Q: What does ωB97M-V//ωB97X-D3(BJ) give for gaseous (CH3)3CC(O)CHC(OH)C(CH2)(CH3)2 (remark: not checked against measurements)?
A: The adiabatic EA (anion rearranges during geometry optimization) is 2.82 eV.

Q: What does rev-vdW-DF2 give for As substituting for one Rh atom in the first layer of the Rh(110) surface?
A: The height of As relative to the top atomic plane of the clean surface is -0.04 Å, the As displacement from the ideal lattice site is 0.04 Å, the distance between As and the closest Rh atom is 2.57 Å, the partial charge on As from Bader analysis is 0.11 e and the largest atomic displacement in the host lattice is 0.03 Å.

Q: What does r2SCAN-D4/SMD//B3LYP-D4 give for aqueous-phase oxidation by peroxyacetic acid of the Si-Si bond in silicon modeled as a SiH2(OH)-Si(SiH3)3 cluster (3 more waters included explicitly, 1 mol dm⁻³ etchant, oxidation proceeds stepwise) (remark: this method missed its lab check)?
A: The Gibbs free energy of association of the separated reactants into the reactant complex at 25 °C is 18.8 kJ mol⁻¹, the ΔG(INT) vs. separated reactants (adduct, 25 °C) is 48.4 kJ mol⁻¹, the free energy of the second transition state (formation of the Si-O bond with cleavage of the Si-Si and O-O bonds) with respect to the isolated reactants at 25 °C is 39.1 kJ mol⁻¹ and the free energy of the product complex with respect to the isolated reactants at 25 °C is -472.3 kJ mol⁻¹.

Task: estimate the PBE0-D3(BJ) result for the gas-phase reaction TaF4(OH) → TaF4 + OH (remark: not checked against measurements).
Answer: bond dissociation enthalpy (BDE) at 298 K 470.3 kJ mol⁻¹ and ΔS(298 K, 1 bar) for the reaction 152 J/(mol K)

Q: What does DD-RSH-CAM give for Ru on Nb's site in B-Nb2O5 (C2/c) (remark: a charge may not be stable)?
A: The most positive thermodynamically stable charge state is 3 e.

Q: What does HSE06-D3(BJ)//r2SCAN+rVV10 give for the reaction SbH3(g) → SbH2* + H* (dissociative adsorption) at the two atoms of one dimer (bare Si and bare Si) on otherwise Cl-covered Si(001)-2×1 (2.36 nm² cell) (remark: its k-points omit Γ, so the gap may be too wide)?
A: The computed thin-slab band gap including surface states before the reaction is 1.56 eV, the position of the slab's highest filled level on the vacuum scale prior to the reaction step is -6.32 eV, the slab LUMO energy relative to vacuum before the reaction step is -4.76 eV, the computed E_gap (thin slab, incl. surface states, TS) is 1.76 eV and the computed energy gap of the thin slab including surface states with the products bound to the surface is 2.29 eV.

Task: estimate the ωB97M-V/SMD//B3LYP-D4 result for the second transition state in the aqueous cleavage of the Si-O bond of Si(OSi(OH)3)(OH)2-OSi(OH)3 (a cluster model of SiO2) by HF2⁻ (3 further explicit waters, etchant at 1 mol/L, associative path; at this point: H transfer).
Answer: Si(central)–O(leaving) Wiberg index 0.41, partial charge on the central Si from IAO population analysis 1.93 e and leaving O atom charge (IAO) -0.92 e

Q: What does transition-state theory on PBE0-D3(BJ) give for the gas-phase reaction PH2(OiPr) → PH3 + Me2CO (remark: not checked against measurements)?
A: The base-10 logarithm of the high-pressure limiting rate constant (in s⁻¹) at 200 °C is -19.4, the base-10 logarithm of the high-pressure limiting rate constant (in s⁻¹) at 300 °C is -13.7 and the base-10 logarithm of the high-pressure limiting rate constant (in s⁻¹) at 400 °C is -9.7.

Q: What does rev-vdW-DF2 give for the decomposition of chemisorbed or physisorbed AlHF2 to surface-bound AlF2 and H on Al/Co-terminated CoAl(110)?
A: The Al–H distance in the transition state, breaking bond is 2.35 Å, the ν‡ (magnitude of the imaginary frequency, fixed slab) is 353 cm⁻¹ and the q_Bader(ads) at the TS is -0.08 e.

Task: estimate the PBEsol + Boltzmann transport with electron-phonon scattering result for Ti2Ag (I4/mmm) (remark: the same calculation in r2SCAN missed its lab check on Hall coefficients for a constant mean free path).
Answer: low-field ordinary Hall constant at 295 K for a field applied along the a direction (positive if hole-like) 1.80 ×10⁻¹⁰ m³/C, initial slope dρ_H/dB of the ordinary Hall resistivity at 295 K for B ∥ c (negative if electron-like) 1.96 ×10⁻¹⁰ m³/C, direction-averaged initial slope dρ_H/dB of the ordinary Hall resistivity at 295 K (negative if electron-like) 1.85 ×10⁻¹⁰ m³/C and lattice-scattering-limited Hall mobility at 295 K based on averages over directions 7.3 cm²/Vs

Q: What does r2SCAN+rVV10 give for a Cl atom (bonded to Si) of intact adsorbed SiHCl3 on bare NiSi(010), in the setting Pnma, whose b is the shortest axis (coverage 0.89 per nm²) (remark: the thin slab distorts; the surface is metastable, as it has a lower form; at best metastable, as a reacted form is lower)?
A: The internuclear distance of the chlorine-silicon bond is 2.06 Å and the height z (z = 0 at the top heavy atom of the adsorbate-free surface) is 4.0 Å.

Task: estimate the HSE06-D3(BJ)//r2SCAN+rVV10 result for MoO2Cl2 adsorbed on a full inhibitor layer of CF3COOH (bound by CF3COOH + OH* → C2O2F3* + H2O; 3.6 per nm²), less one molecule per cell, on amorphous Al2O3 with 7.2 OH per nm² (1.11 nm² cell) (remark: not checked against measurements; one patch of a glass that a learned potential made; the slab has a lower form).
Answer: molecular ΔE_ads (negative for binding) -1.19 eV

Q: What does r2SCAN+rVV10 give for MoCl5 on O-precovered Mo(110) (half monolayer, threefold hollows, 2×1 periodicity) (non-dissociative adsorption, θ = 0.89 nm⁻²) (remark: partly dissociated, with a bond stretched by over 18%; at best metastable, as a reacted form is lower in r2SCAN+rVV10)?
A: The shortest Cl(adsorbate)-Mo(surface) bond length is 2.53 Å and the largest Mo-Cl bond length change, adsorbed minus free molecule is 0.428 Å.

Task: estimate the transition-state theory on HSE06-D3(BJ)//r2SCAN+rVV10 result for Ge2H6 adsorbed on dried amorphous SiO2, with strained, exposed Si and 1.4 free OH per nm² (1.45 nm² cell) (remark: not checked against measurements; one patch of a glass that a learned potential made; the slab has a lower form).
Answer: activation energy for molecular desorption from the Arrhenius equation at 250 °C 0.57 eV, decadic logarithm of the molecular desorption rate constant in s⁻¹ at 150 °C 9.1, decadic logarithm of the molecular desorption rate constant in s⁻¹ at 250 °C 10.4, decadic logarithm of the molecular desorption rate constant in s⁻¹ at 350 °C 11.3 and decadic logarithm of the molecular desorption rate constant in s⁻¹ at 450 °C 11.9

Task: estimate the r2SCAN with half a core hole result for an O atom (neighbours Zn at 1.89 Å (which has 4 O), In at 2.06 Å (5 O), In at 2.14 Å (5 O), In at 2.52 Å (6 O); 3.4 Å from the defect) at an O vacancy (charge 0; the missing O was bonded to 2 In, 1 Ga and 1 Zn; nearest metals In at 1.5 Å, In at 1.7 Å, Ga at 2.3 Å, Zn at 2.9 Å and Ga at 3.4 Å) in amorphous In-Ga-Zn-O (In:Ga:Zn = 3:1:2) (broadened by 1 eV, energy scale aligned to the experimental peak of ZnO) (remark: not checked against measurements; a learned potential made the glass; includes a lasting rearrangement of the glass).
Answer: O K-edge absorption cross section at the 1st of 4 peaks 0.98 Mb, O K-edge absorption cross section at the 2nd of 4 peaks 0.89 Mb, O K-edge NEXAFS cross section at the 3rd of 4 maxima 0.78 Mb and oxygen K-edge X-ray absorption cross section at peak 4 of 4 0.52 Mb

Q: What does r2SCAN on r2SCAN+rVV10 geometries give for a C atom (bonded to 2 H and 2 C; 4.1 Å above the adsorbate-free surface's top heavy atom) of intact adsorbed Ru(EtCp)2 on Ir(111), with a quarter layer of O in fcc hollows (2×2) (coverage 0.98 per nm²) (remark: partly dissociated, with a bond stretched by over 18%)?
A: The ground-state Bader charge of C is 0.10 e.

Q: What does transition-state theory on rev-vdW-DF2//r2SCAN+rVV10 give for the reaction Ge-H* + SiMe3(NMe2) → Ge-SiMe3* + HNMe2 (SiMe3(NMe2) = (dimethylamino)trimethylsilane) on Si0.5Ge0.5(100), with OH on each dimer's Si and H on its Ge, on alternate sides of the row (1.22 nm² cell, gas at 10 Pa) (remark: this method missed its lab check on sticking probabilities; one random arrangement of the alloy; with estimated vibrations)?
A: The log10(r_net / s⁻¹) per site at 150 °C, competing reactions neglected is -7.8, the log10(r_net / s⁻¹) per site at 250 °C, competing reactions neglected is -6.7, the log10(r_net / s⁻¹) per site at 350 °C, competing reactions neglected is -6.0 and the log10(r_net / s⁻¹) per site at 450 °C, competing reactions neglected is -5.5.

Task: estimate the B2GP-PLYP-D3(BJ)//ωB97X-D3(BJ) result for the gas-phase dissociative ionization e⁻ + ScMe2(OH) → ScMe2⁺ + OH + 2 e⁻ (remark: not checked against measurements).
Answer: thermochemical threshold at 0 K 11.64 eV

Q: What does HSE06 on r2SCAN geometries give for an In atom (bonded to 6 O; 3.50 Å from the defect) at interstitial H (charge -1; as a hydroxyl; nearest metals Zn at 2.4 Å, Zn at 2.4 Å, Zn at 2.5 Å, Ga at 2.8 Å and In at 3.0 Å) in amorphous In-Ga-Zn-O (In:Ga:Zn = 1:1:2) (remark: such values missed their lab check, which had only other elements; a learned potential made the glass; it may ionize in a larger cell; metals trap two of the electrons, and in HSE06 such forms are almost never as stable as charge +1)?
A: The indium-115 quadrupolar coupling C_Q is 265 MHz.

Task: estimate the harmonic transition-state theory on optB88-vdW//rev-vdW-DF2 result for the reaction CH3CHNHCH3(a) → CH3CNHCH3(a) + H(a) on δ-Ni2Si(100), Ni termination, b < a < c axis convention (remark: the same calculation in rev-vdW-DF2 missed its lab check on barriers).
Answer: log10 k_f(200 °C) in s⁻¹ 6.0, log10 k_f(300 °C) in s⁻¹ 7.4, log10 k_f(400 °C) in s⁻¹ 8.4 and log10 of the reverse rate constant in s⁻¹ at 300 °C, per site at unit coverages 8.1

Task: estimate the ωB97M(2)//PBE0-D3(BJ) result for the gas-phase reaction NHCHCHNH → NHCHCN + H2 (remark: not checked against measurements).
Answer: 298 K enthalpy of reaction 67.3 kJ mol⁻¹

Q: What does GGA-PBEsol give for rutile TiO2 with 2 La for Ti and 1 O vacancy in 8 formula units (lowest arrangement found, (001) film at 0% biaxial strain, space group P1, the ideal rutile cell's axes a ≤ b) (remark: the same calculation in r2SCAN+rVV10 missed its lab check; the rutile cell is partly reconstructed; r2SCAN+rVV10 missed a lab check of how strain shifts anatase's soft mode; undoped rutile TiO2 comes out much too soft)?
A: The soft-mode frequency (E ∥ a) is 180 cm⁻¹, the frequency of the b-polarised soft phonon is 226 cm⁻¹, the c-axis soft-mode frequency is 119 cm⁻¹, the proportion of the ionic dielectric response along a arising from the soft phonon is 0.12, the fractional soft-mode contribution to ε_ion along b is 0.12 and the c-axis soft-mode contribution normalized to the c-axis ionic dielectric constant is 0.11.

Task: estimate the CCSD(T)//PBE0-D3(BJ) result for the gas-phase reaction CuCp(thf) → CuCp + THF (thf: tetrahydrofuran).
Answer: bond dissociation enthalpy (BDE) at 298 K 119.2 kJ mol⁻¹

Q: What does r2SCAN meta-GGA give for heavily B-doped Si3Ge (P-4m2) with 1.56% substitution on the Ge sublattice (1.9×10²⁰ cm⁻³) (neutral dopants arranged periodically in an ordered alloy, cell fixed to the undoped r2SCAN cell) (remark: the same calculation in HSE06 missed its lab check)?
A: The effect of spin-orbit interaction on the optical effective mass m*_opt (pure host, rigid bands, equal hole count) is 13 %.

Task: estimate the PBE0-D3(BJ)//ωB97X-D3(BJ) result for the gas-phase dissociative ionization e⁻ + Sn(NHMe)4 → Sn(NHMe)3⁺ + NHMe + 2 e⁻ (remark: not checked against measurements).
Answer: thermochemical threshold at 0 K 8.85 eV

Q: What does rev-vdW-DF2 give for CO adsorbed on Ru/Si-terminated CsCl-type RuSi(110)?
A: The ΔE_ZPE upon adsorption is 0.08 eV, the q_Bader(ads) is -0.20 e, the change in work function due to adsorption of one adsorbate per 0.97 nm² is 0.14 eV and the highest adsorbate normal-mode frequency (harmonic approximation) is 1986 cm⁻¹.

Q: What does HISS give for interstitial O in amorphous In-Zn oxide (In:Zn = 2:1) (Fermi level at the conduction band minimum, against ½O2) (remark: a learned potential made the glass; not checked against measurements, and a related check on crystals missed)?
A: The σ of the defect formation energy E^f over all sampled sites for q = 0 is 0.26 eV and the σ of the defect formation energy E^f over all sampled sites for q = -2 is 0.25 eV.

Task: estimate the rev-vdW-DF2 result for acac(ads) + CH3OH(ads) → Hacac(ads) + CH3O(ads) on Pt(111) (Hacac: acetylacetone (enol), acac: acetylacetonate) (remark: not checked against measurements).
Answer: reaction energy at infinite separation of the adsorbed species 0.20 eV

Q: What does r2SCAN meta-GGA give for a Sb atom occupying a Hf lattice site (Sb_Hf) in ordered Hf0.5Zr0.5O2 (Pc, monoclinic) (defect with net charge +1 in the polar orthorhombic polymorph, (001) planes occupied alternately by hafnium and zirconium)?
A: The Bader partial charge q on one hafnium atom lying 3.5 Å from the defect center is 2.65 e, the Bader partial charge q on one oxygen atom lying 3.5 Å from the defect center is -1.31 e, the Bader partial charge q on one zirconium atom lying 3.6 Å from the defect center is 2.68 e, the Bader partial charge q on one zirconium atom lying 3.7 Å from the defect center is 2.68 e and the Bader partial charge q on one oxygen atom lying 4.5 Å from the defect center is -1.34 e.

Task: estimate the ωB97M-V//ωB97X-D3(BJ) result for gaseous Ta(NtBu)(NEtMe)3 (name: (tert-butylimido)tris(ethylmethylamido)tantalum (TBTEMT)) (remark: not checked against measurements).
Answer: vertical ionization potential 7.48 eV and ionization energy (adiabatic) 6.96 eV

Q: What does optB88-vdW//r2SCAN+rVV10 give for the reaction N-H* + RuCpEt(CO)2 → N-RuEt(CO)2* + CpH (RuCpEt(CO)2 = dicarbonyl(cyclopentadienyl)(ethyl)ruthenium) at a full inhibitor layer of acetic acid (bound by AcOH + NH2* → C2H3O2* + NH3; 4.3 per nm²) on amorphous Si3N4 with 4.3 NH2 and 4.3 NH per 100 Å² of surface (1.16 nm² supercell) (remark: not checked against measurements; its edge-sharing tetrahedra may be unusually reactive; one patch of a glass that a learned potential made; the slab has a lower form)?
A: The TS energy relative to separated reactants is 1.79 eV, the E_TS − E_IS, with the adsorbed state as initial state (IS) is 2.83 eV, the change in transition-state energy on inhibition, inhibited minus uninhibited, most favourable site on each surface is 1.17 eV, the energy of the adsorbed products relative to the separated reactants is 0.88 eV and the reaction energy from the separated reactants to the separated products is 1.27 eV.

Task: estimate the PBEsol (partly with r2SCAN force constants) + T-matrix and Boltzmann transport result for an interstitial Cu atom (Cu_i) in zinc-blende CSi (q = +1, no scattering by free electrons or holes) (remark: the same calculation in r2SCAN missed its lab check on dopants that give free carriers; the defect's scattering is probably a little low; may not be converged in the phonon mesh).
Answer: lattice thermal conductivity (LTC) with 1 × 10^17 defects/cm^3 at T = 300 K 479 W/m·K, phononic thermal conductivity at 300 K with 1 × 10¹⁸ defects per cubic centimeter 456 W/m·K, lattice thermal conductivity κ_l (300 K, 1e19 defects/cm³) 367 W/m·K and k_ph (300 K, defect conc. 1e20 cm⁻³) 204 W/m·K